RPBE+D3 predicts that an ultrathin sheet of Bi2Sb2SeS2Te3 has an energy of mixing from Bi2Sb2Se3Te3 and Bi2Sb2S3Te3 as such sheets of -1.934 meV/atom.